DFT results

DFT (LDA) gives rhombohedral hafnium zirconium vanadium hydride (HfZrV2H8) [R-3m, No. 166] (remark: doubtful) a highest spin moment of any atom of 0.000 μB. rSCAN gives a two-dimensional structure of rhombohedral BiSbSeTe2 [R3m, No. 160] (number of layers: 3) (remark: doubtful) an ionization energy of 4.93 eV.